Calculated properties

Compound  Case  Theory  Remark  Result
zircon-type hafnium silicate  Hf monovacancy (VHf), net charge -4 e  r2SCAN meta-GGA  such values missed their lab check  initial-state O 1s core-level shift (CLS) in binding energy vs. pristine bulk, mean over 4 atoms 2.2 Å from the defect centre -2.45 eV; initial-state O 1s core-level shift (CLS) in binding energy vs. pristine bulk, mean over 4 atoms 2.5 Å from the defect centre -2.20 eV
amorphous InGaZnO4 (cooled at 270 K/ps)  Zn atom (neighbours O at 1.91, 1.99 and 2.03 Å; H at 1.69 Å; nearest metal In at 3.05 Å; 1.69 Å from the defect) at an O vacancy holding two H (charge +2; as one H on metal and a hydroxyl; the missing O was bonded to 1 In, 1 Ga and 2 Zn; nearest metals Ga at 1.8 Å, Zn at 2.1 Å, In at 2.3 Å, Zn at 2.5 Å and Zn at 3.3 Å)  LAK on r2SCAN geometries  such values missed their lab check; a learned potential made the glass  C_Q (e²qQ/h) of ⁶⁷Zn -20.4 MHz; asymmetry ηQ of the quadrupole coupling tensor 0.61
the aqueous cleavage of the Si-H bond of Si(SiH3)(SnH3)(OH)-H (a cluster model of SiGeSn) by OH⁻  3 further explicit waters, etchant at 1 mol/L, associative path  LC-ωPBE-D3(BJ)/SMD//B3LYP-D4  this method missed its lab check  effective activation Gibbs energy at 25 °C (maximum rise above the lowest preceding minimum, reactants included) 59.8 kJ/mol; common logarithm of the transition-state theory (TST) rate per bond per second in 1 molar etchant at 25 °C 2.3
SiOCH, modeled as methylated amorphous SiO2 with 2.8 Si-CH3 and 1.4 OH per nm²  tris(dimethylamino)silane adsorbed, surface cell area 1.45 nm², p = 10 Pa  transition-state theory on optB88-vdW//r2SCAN+rVV10  not checked against measurements; one patch of a glass that a learned potential made; the slab may have a lower form  log10 of the equilibrium site occupancy (fraction of sites) by the intact molecule at 250 °C, neglecting reactions -5.0
an O vacancy in a stack of amorphous HfO2 between Ru(0001) electrodes  2.2 Å from the electrode's outer plane at interface 1, at a site bonded to 3 Hf + 1 Ru, 10.5×10¹³ per cm²  GGA-PBEsol  one site in one model  defect-induced gain in Bader electrons of the electrode 0.88
the reaction SiCl2OCH(CH3)2* → CH3CH(CH3)O* + SiCl2* on Si-terminated C49-TiSi2(021) (axes a < c < b)  -  RPBE//rev-vdW-DF2  -  activation energy from the adsorbed reactant 0.42 eV
diamond cubic silicon  substitutional Zn dopant (ZnSi), neutral defect with 2 unpaired electrons  PBEsol (partly with r2SCAN force constants) + T-matrix and Boltzmann transport  the same calculation in r2SCAN missed its lab check; leaves out scattering by the defect's spin or reorientation; rough, as its electronic state depends on the k-points  number density of defects degrading the 300 K lattice thermal conductivity by 10% 4e+18 cm⁻³; number density of defects degrading the 300 K lattice thermal conductivity by 50% 8.4e+19 cm⁻³
Ti on Mo's site beside O on S's site in free-standing monolayer 2H-MoS2  -  rev-vdW-DF2  not checked against measurements  formation energy when neutral (from hcp Ti, O2 gas, bcc Mo and α-S) -1.88 eV